Simulation summary

sodium thorium phosphide (Na2ThP2) [P63/mmc] by r²SCAN → calculated smallest direct gap 1.04 eV
Na2Ba4V2O9(O2) [P-1] by r2SCANh → total magnetic moment per atom 0.00 μB/atom
Re3Se4Cl [P-1] by r2SCAN+rVV10 → mass per unit volume 8.49 g/cm³, formation energy ΔEcp relative to the most competing phases -35 meV atom⁻¹, cohesive energy Ec 5.09 eV per atom
Pt2BeAl intermetallic [Fm-3m], (111) facet by r²SCAN → surface energy σ 1.40 J m-2
NaSn2O2F5 [C2/m] by r2SCAN+rVV10 → total magnetic moment per atom 0.00 μB/atom
lithium barium yttrium telluride (LiBaYTe3) [Cmcm] by r2SCAN+rVV10 → total magnetic moment per atom 0.00 μB/atom
chalcopyrite ZnSnAs2 [I-42d], (110) surface by r2SCAN+rVV10 → EA (semi-local DFT) 4.52 eV, ionization potential (semilocal DFT) 5.03 eV
HgU2O7 [R-3m] by HSE06 → calculated smallest direct gap 3.37 eV
PbFCl-type lead fluoroiodide, (001) facet by HSE06, with the vacuum from r2SCAN+rVV10 → HSE06 ionization potential 6.69 eV, hybrid-functional (HSE06) electron affinity at the most stable facet 4.21 eV
TiNH [F-43m] by HSE06 → calculated smallest direct gap 1.42 eV
yttrium aluminum silicide (YAlSi) [Cmcm] by r²SCAN → formation energy -0.67 eV per atom
cesium yttrium oxide (CsYO2) [P63/mmc] by DD-r2SCANH with spin-orbit coupling → calculated band-gap energy 5.38 eV
NbO2Br (niobium dioxide bromide) [Ama2] by r2SCAN+rVV10 → formation energy -2.34 eV per atom
7 um, 1E16/cm3 doped 3C-SiC drift region by VASP (mBJ) (remark: an upper limit) → decimal logarithm of the current density due to tunnelling at breakdown -20 A/cm²
lithium beryllium aluminum nitride (LiBe4AlN4) [P21/m] by r²SCAN → formation energy -1.15 eV per atom
CoBe2 intermetallic [I4/mmm] by GGA-PBE → mass per unit volume 5.04 g/cm³, formation energy ΔEcp relative to the most competing phases 1 meV atom⁻¹, cohesive energy Ec 4.43 eV per atom, density of states at the Fermi energy 0.32 per eV per atom